First-principles data

Formula & Space group & System & Theory & Remark & Result \\
\hline
InGaSe$_{2}$ & #164 & Pb substitutional on In (Pb$_{In}$), 12.5% Pb doping, -1.2% biaxial strain in the (0001) plane & r2SCAN+D3(BJ) & doubtful: the moment doesn't fit the electron count, so bands are partly filled on this k-mesh & total magnetic moment per cell 0.729 μB; largest local spin magnetic moment μ$_{spin}$ 0.122 μB \\
In3Ga3As4Sb2 & P3m1 & Ge substituting for Sb (next to 4 Ga), 1 in 6 & PBEsol & doubtful & total magnetic moment per cell 0.142 μB; largest local spin magnetic moment μ$_{spin}$ 0.008 μB \\
Al2PCl2Br & P2/m & Ti substituting for Al (next to 2 Br, 1 Cl and 1 P), 1 in 8 & PBEsol & - & total magnetic moment per cell 0.997 μB; largest local spin magnetic moment μ$_{spin}$ 0.820 μB \\
BiSb$_{3}$O$_{4}$Br$_{4}$ & - & Si substitutional on Sb (Si$_{Sb}$) (site 2 of 2) in a sheet, 1/6 substitution & LDA & doubtful & total magnetic moment per cell 0.115 μB; largest local spin magnetic moment μ$_{spin}$ 0.018 μB \\
Sn2S3Se & P3m1 & P substituting for Se (site 2 of 2), 16.7% P & r2SCAN+D3(BJ) & doubtful: the moment doesn't fit the electron count, so bands are partly filled on this k-mesh & total magnetic moment per cell 0.750 μB; largest local spin magnetic moment μ$_{spin}$ 0.139 μB \\
CrSiTe3 & R-3 & Al substituting for Si, 1 in 6 & LDA & doubtful: the moment doesn't fit the electron count, so bands are partly filled on this k-mesh & total magnetic moment per cell 17.96 μB; largest local spin magnetic moment μ$_{spin}$ 3.517 μB \\
Sr$_{2}$H$_{3}$I & #164 & neutral interstitial Cu (Cu$_{i}$), 24-atom supercell & PBE & doubtful: the moment doesn't fit the electron count, so bands are partly filled on this k-mesh & total magnetic moment per cell 0.579 μB; largest local spin magnetic moment μ$_{spin}$ 0.047 μB \\
sphalerite-type cadmium(II) telluride & - & Bi substitutional on Te (Bi$_{Te}$), 1/16 substitution & r²SCAN & doubtful & total magnetic moment per cell 1 μB \\
Al$_{2}$TeSe & #156 & Sb substitutional on Te (Sb$_{Te}$) (site 1 of 2), 1/8 substitution & r²SCAN & doubtful & total magnetic moment per cell 0.328 μB; largest local spin magnetic moment μ$_{spin}$ 0.026 μB \\
GaAlO3 & R32 & neutral Al vacancy, 40-atom cell & r²SCAN & - & total magnetic moment per cell 3 μB; largest local spin magnetic moment μ$_{spin}$ 0.531 μB \\
CoZn3O4 & Pm & Al substituting for Zn (site 3 of 3), 1 in 12 & r²SCAN & - & total magnetic moment per cell 0.000 μB; largest local spin magnetic moment μ$_{spin}$ 2.365 μB \\
LaScAl$_{2}$O$_{6}$ & #44 & Sn substitutional on Al (Sn$_{Al}$), 1/8 substitution & r²SCAN & - & total magnetic moment per cell 1 μB; largest local spin magnetic moment μ$_{spin}$ 0.456 μB \\
MgCd$_{2}$PAs & #156 & neutral Mg vacancy (V$_{Mg}$), 30-atom supercell & LDA & - & total magnetic moment per cell 0.000 μB; largest local spin magnetic moment μ$_{spin}$ 0.000 μB \\
beta-trisilicon tetranitride & #176 & neutral Si vacancy (V$_{Si}$), 28-atom supercell & PBEsol & doubtful: the moment doesn't fit the electron count, so bands are partly filled on this k-mesh & total magnetic moment per cell 3.728 μB; largest local spin magnetic moment μ$_{spin}$ 0.617 μB \\
Mg3ZnS4 & P-6m2 & In substituting for Zn, 1 in 4 & PBE & doubtful: the moment doesn't fit the electron count, so bands are partly filled on this k-mesh & total magnetic moment per cell 0.555 μB; largest local spin magnetic moment μ$_{spin}$ 0.190 μB \\
β-Ge3N4 & P63/m & neutral N interstitial, 28-atom cell & PBEsol & - & total magnetic moment per cell 1 μB \\
zinc-blende germanium carbide & #216 & P substitutional on C (P$_{C}$), P doping level: 25% & r²SCAN & doubtful & total magnetic moment per cell 0.456 μB; largest local spin magnetic moment μ$_{spin}$ 0.040 μB \\
AlGa2N3 & Cmc21 & O substituting for N (next to 2 Al and 2 Ga), 16.7% O & PW91 & doubtful: the moment doesn't fit the electron count, so bands are partly filled on this k-mesh & total magnetic moment per cell 0.514 μB; largest local spin magnetic moment μ$_{spin}$ 0.057 μB \\
WMoO$_{6}$ & #99 & N substitutional on O (N$_{O}$) (next to 1 W), N doping level: 16.7% & PBEsol & - & total magnetic moment per cell 1 μB; largest local spin magnetic moment μ$_{spin}$ 0.422 μB \\
ringwoodite (dimagnesium silicate) & - & neutral Mg on the Si site (Mg$_{Si}$), 56-atom supercell & LDA & - & total magnetic moment per cell 2 μB; largest local spin magnetic moment μ$_{spin}$ 0.298 μB \\
lanthanum yttriate & #10 & neutral La vacancy (V$_{La}$), 30-atom supercell & PBEsol & - & total magnetic moment per cell 1 μB; largest local spin magnetic moment μ$_{spin}$ 0.175 μB \\
CdZnIn$_{4}$O$_{8}$ & #216 & neutral In vacancy (V$_{In}$), 28-atom supercell & PBEsol & - & total magnetic moment per cell 3 μB; largest local spin magnetic moment μ$_{spin}$ 0.438 μB \\
rutile titanium(IV) oxide & - & Cl substitutional on O (Cl$_{O}$), 1/16 substitution & PBEsol & doubtful & total magnetic moment per cell 0.435 μB; largest local spin magnetic moment μ$_{spin}$ 0.082 μB \\
AlBN$_{2}$ & #156 & Si substitutional on Al (Si$_{Al}$) (site 1 of 2), ε$_{biaxial}$ = -2%, strain plane (0001) in the ordered-cell basis, doping level 1/8 & PBEsol & doubtful & total magnetic moment per cell 0.249 μB; largest local spin magnetic moment μ$_{spin}$ 0.010 μB \\
HfGe2N4 & R3m & neutral Hf vacancy (4-fold site), 28-atom cell & WC & doubtful: the moment doesn't fit the electron count, so bands are partly filled on this k-mesh & total magnetic moment per cell 2.376 μB; largest local spin magnetic moment μ$_{spin}$ 0.606 μB \\
WMoS2Se2 & P3m1 & Fe substituting for W, 1 in 4 & vdW-DF-C09 & - & total magnetic moment per cell 2 μB; largest local spin magnetic moment μ$_{spin}$ 1.799 μB \\
Pb$_{2}$SnBr$_{2}$I$_{4}$ & #156 & Te substitutional on Br (Te$_{Br}$) (next to 3 Pb), 1/8 substitution & PBE+D3 & - & total magnetic moment per cell 0.949 μB; largest local spin magnetic moment μ$_{spin}$ 0.533 μB \\
skutterudite cobalt triantimonide & - & neutral Sb vacancy (V$_{Sb}$), 32-atom supercell & PBE & doubtful & total magnetic moment per cell 1.003 μB \\
InGaO$_{3}$ II & - & neutral Ga vacancy (V$_{Ga}$), 30-atom supercell & PBEsol & - & total magnetic moment per cell 2.999 μB; largest local spin magnetic moment μ$_{spin}$ 0.422 μB \\
SrHfO3 & Pnma & neutral Hf vacancy, 40-atom cell & r2SCAN+D3(BJ) & - & total magnetic moment per cell 4 μB; largest local spin magnetic moment μ$_{spin}$ 0.678 μB \\
NiSi$_{3}$P$_{4}$ & #121 & neutral Ni on the Si site (Ni$_{Si}$) (site 2 of 2), 32-atom supercell & PBEsol & doubtful & total magnetic moment per cell 0.303 μB; largest local spin magnetic moment μ$_{spin}$ 0.038 μB \\
plumbous chloride & - & Te substitutional on Cl (Te$_{Cl}$) in a sheet, Te doping level: 4.17% & RPBE & - & total magnetic moment per cell 1 μB; largest local spin magnetic moment μ$_{spin}$ 0.631 μB \\